{"compound": "HfNbN2", "space_group": "P-3m1", "method": "r2SCAN meta-GGA", "remark": "doubtful", "density of states within about 0.2 eV of the Fermi energy [states/eV per atom]": 0.224}
{"compound": "Ti2WCu3", "space_group": "P3m1", "system": "at 15 GPa", "method": "r2SCAN meta-GGA", "density of states within about 0.2 eV of the Fermi energy [states/eV per atom]": 0.911}